Within HSE06 ΔSCF on r2SCAN+rVV10 geometries, a surface Al atom (bonded to F and 3 O; 1.6 Å below the adsorbate-free surface's top heavy atom) beside intact adsorbed H2O2 on amorphous Al2O3 with 7.2 F per nm² (coverage 0.90 per nm²) (remark: its lab check passed, but had no case like this; one small patch, and a learned potential made the glass; the surface is metastable, as it has a lower form; a bond of the surface opens) is found to have a core-level Al 2p3/2 binding-energy shift (relative to the substrate's own line) of -0.10 eV.